First-principles data

Crystal	Space group	Functional	Remark	Result
ordered WNbS$_{2}$Te$_{1.5}$Se$_{0.5}$	Pm	r2SCAN+rVV10	-	mean Se–neighbor distance (3 nearest neighbors) 2.593 Å; mean Te–neighbor distance (3 nearest neighbors) 2.746 Å
ZrLi$_{2}$KCsSe$_{4}$	P2	r2SCAN+D3(BJ)-ATM	doubtful	average electron effective mass 1.45 m_e
ZnTi$_{2}$Sb$_{3}$	P-4m2	LDA (VWN)	-	calculated energy gap 0.00 eV
IrSr$_{2}$Ge	Amm2	r²SCAN	-	E$_{form}$ -0.55 eV per atom